Simulation summary

Q: What does r²SCAN+D3(BJ) give for monoclinic NaInAs2O7 (space group #5) (remark: doubtful: it includes the strain energy of another functional's geometry)?
A: The ΔE_f is -1.67 eV/atom.